Calculated properties

MACE-MPA-0 (machine-learned potential) run on lanthanum cerium iridium selenide LaCe5IrSe2 in Amm2 finished: volume per atom = 25.5 Å3/atom
MEAM (force field) run on intermetallic FePd7 in Fm-3m finished: isotropic shear modulus μ (Hill approximation) = 48.36 GPa, isotropic Young's modulus in the Voigt–Reuss–Hill (VRH) scheme = 133.6 GPa, elastic tensor component C11 = 226.0 GPa, elastic tensor component C12 = 168.0 GPa, elastic tensor component C44 = 68.14 GPa, νH = 0.381
r2SCAN run on stannite MgCu2SnS4 finished: E_form = -0.74 eV per atom
MACE-MPA-0+D3(BJ) (machine-learned potential) run on TaOBr2I in C2/m finished: E_form = -1.63 eV per atom
PBEsol run on intermetallic Pd3Pt2Ni3 in R3m finished: volume per atom = 13.3 Å3/atom
PBEsol run on CaLiBi in P4/nmm finished: harmonic average of the effective mass of holes over crystal directions = 0.162 m₀, isotropic shear modulus μ (Hill approximation) = 24.91 GPa, isotropic Young's modulus in the Voigt–Reuss–Hill (VRH) scheme = 60.25 GPa, elastic tensor component C11 = 77.72 GPa, elastic tensor component C12 = 12.66 GPa
HSE06 run on SrTiH4 in R-3m, at 6 GPa finished: mean density of states in a window of roughly ±0.2 eV centred on EF = 0.176 states/eV per atom
r2SCAN run on magnesium cadmium zinc sulfide MgCdZn2S4 in R3m finished: harmonic average of the effective mass of holes over crystal directions = 0.585 m₀
BLYP run on copper chromium gallium oxide Cu2CrGaO4 in P-3m1, spiral magnetic structure, 120° turn angle finished: magnetic moment = 0.00 Bohr magnetons per atom
PBEsol+U run on BaTaO3 in Pm-3m finished: volume per atom = 13.5 Å3/atom
PET-MAD-S 1.6 (machine-learned potential) run on titanium rhodium boride TiRh3B in Pm-3m finished: volume per atom = 13.2 Å3/atom
PET-OMat-S (machine-learned potential) run on intermetallic MnAu9Pt2 in P4/mmm (remark: without LO-TO splitting) finished: highest Γ-point phonon frequency = 156 cm^-1
HSEsol+SOC run on ZrAu4 in I4/m, +2% biaxial strain in the (001) plane, other dimensions held finished: computed bandgap = 0.00 eV
r2SCAN run on Na2ScAsSe2S2 in P2/m, keeping the Na2ScSbSe2S2 lattice finished: computed bandgap = 1.40 eV
SevenNet-0+D3(BJ) (machine-learned potential) run on Bi2Si3Se9 in P63/m (remark: without LO-TO splitting) finished: highest Γ-point phonon frequency = 453 cm^-1
rev-vdW-DF2 run on ScSb3Se4Te2 in Cm finished: conduction-band effective mass = 0.27 m₀
MACE-MPA-0+D3(BJ) (machine-learned potential) run on C8H10Se4 in P21 finished: volume per atom = 13.5 Å3/atom
PBEsol run on Pb3SiSe in Imma finished: E_form = 0.15 eV per atom
PBEsol run on yttrium chromium oxide YCrO3 in Pnma (remark: not the ground state; doubtful: the result may have an error that comes from the set-up or the analysis) finished: conduction-band effective mass = 1.29 m₀
r2SCAN run on Hf4CuNi3Ge8 in I-42m finished: E_form = -0.49 eV per atom
HSE06 run on intermetallic Pd5ZnBi in P4/mmm, ε_biax = +3% in the (001) plane (remark: doubtful) finished: mean density of states in a window of roughly ±0.2 eV centred on EF = 0.266 states/eV per atom
PBEsol run on Fe4CoBi4 in I4/m finished: magnetic moment = 1.20 Bohr magnetons per atom
r2SCAN run on intermetallic Pt3Pd2In in Fddd, at 5 GPa finished: mean density of states in a window of roughly ±0.4 eV centred on EF = 0.776 states/eV per atom
HSE06 run on Na4SeO5 in I4 finished: computed bandgap = 3.42 eV